Calculated properties

Formula & Space group & Functional & Result \\
\hline
PtSi2 & #58 & G0W0 from r²SCAN & inelastic lifetime τ of 2 eV electrons in the G0W0 approximation 9.4 fs; G0W0 electron inelastic mean free path at 2 eV 6.3 nm; G0W0 electron inelastic mean free path at 5 eV 2.8 nm; hot-hole lifetime at 2 eV (G0W0) 5.8 fs; hot-hole inelastic mean free path λh at 2 eV from one-shot GW 3.1 nm \\
ThYB5(011) surface & #14 & DFT (r2SCAN) & E_surf 1.9 J/m2 \\